Calculations on a neutral In vacancy (site 4 of 4) in In4Al4P3As5 (Cm) (32-atom cell, from the pure elements) with HSE (remark: doubtful: it includes the strain energy of another functional's geometry) yield a formation enthalpy of 4.38 eV.
With r²SCAN+D3(BJ)-ATM, we obtain for a sheet of Hf3PtSe8 (C2/m) (1 layer) a ΔHf of -1.17 eV per atom.
Calculations on the (101) surface of Ag9Cu (P4/m) (10.1 Å film) with HSE12 yield a computed band-gap energy of 0.00 eV.
With GGA-PBEsol, we obtain for the neutral silicon self-interstitial in magnesium yttrium platinum silicide (Mg3Y3PtSi2) (P-62m, No. 189) (27-atom simulation cell, with respect to the elemental phases) a formation enthalpy of 2.00 eV.
Calculations on the (100) surface of K2CaBr4 (C2/m) (6.1 Å film) with r²SCAN+D3(BJ)-ATM yield an IP of 6.27 eV.
Calculations on a neutral selenium-site vacancy (next to 3 Al) in AlAsSe3 (C2/m, No. 12) (30-atom simulation cell, with respect to the elemental phases) with MACE-MPA-0+D3(BJ) (machine-learned potential) (remark: doubtful) yield a formation enthalpy of 1.81 eV.
With BEEF-vdW, we obtain for BaAl2Po4 (I422, No. 97) a hole conductivity effective mass (directional harmonic mean) of 0.252 mₑ.
With SevenNet-l3i5 (machine-learned potential), we obtain for the (110) surface of Cr-Fe-Al compound CrFe2Al (P4/mmm, No. 123) (5.9 Å thick layer) a surface energy γ of 2.05 J/m^2.